{"formula": "Au₆Pd₂Mn", "sg": "C2/m, no. 12", "xc": "r²SCAN", "largest local spin moment inside an integration sphere [μ_B]": 4.30}